DFT results

formula, case, theory, remark, saddle-point energy relative to the neutral dangling bond and NH₃ at infinite separation [eV]
•Ga≡N3 defect near the interface of SiO₂ on polar-face Al₀.₂₅Ga₀.₇₅N, "0.6 Å into the Al0.25Ga0.75N from interface 1, the metal face, (0001), of Al0.25Ga0.75N against SiO2, total charge 0, reaction: among the atoms of Ga• + NH3, a step that breaks N-H and forms Ga-H", HSE06, one path at one site in one model; a more direct path may be much lower; not checked against measurements, 0.48